Calculated properties

| Formula | Space group | Method | Remark | Result |
|---|---|---|---|---|
| (011) B8 O1 surface | Cm | r²SCAN | may be polar | surface formation energy 3.20 J/m² |
| Bi2 Rh1 Sr1 | Cmcm | r²SCAN | - | ΔH_f -0.56 eV atom⁻¹ |
| Al1 Ga2 Te3 | C2/m | r²SCAN | - | net magnetic moment μ 0.00 Bohr magnetons per atom |
| Al1 C4 Ti3 | Pm-3m | r²SCAN | - | volume 10.0 Å^3/atom |
| Zn4 Zr5 | I4/mmm | r²SCAN | - | ratio of the second-largest to the largest principal plasma energy 1; total solar absorptance of a smooth, flat surface 44 %; visible light transmittance of a film 200 nm thick 0.00 %; quasi-static Q_LSPR (−ε_1/ε_2) at 555 nm 0.03; reflectivity at 555 nm 58 %; difference in reflectivity between polarization directions at a wavelength of 555 nm 4 points |
| (001) Al2 O12 Si4 surface | P-1 | r2SCAN+rVV10 | - | IP 7.50 eV |
| Cs2V5O13 | I4mm | r2SCAN+U, with HSE06's ε∞ | - | total (electronic + ionic) dielectric constant 6.5 |
| AgGa3As2Se2 | P-4m2 | r²SCAN | - | lattice contribution to the thermal conductivity at 300 K, maximized over direction (Boltzmann equation, r2SCAN functional) 3.09 W m-1 K-1 |
| Ca1 P2 Sr1 | P-62m | r²SCAN | - | ΔH_f -1.27 eV atom⁻¹ |
| Nb2 O8 Zn1 Zr1 | C2/c | HSE | - | calculated E_gap 5.23 eV |
| B4 Mo3 | Immm | linear response in r2SCAN | - | electron-phonon coupling parameter λ_el-ph 0.85 |
| Lu2 O5 Zr1 | Cmcm | HSE | - | calculated lowest direct bandgap 5.97 eV |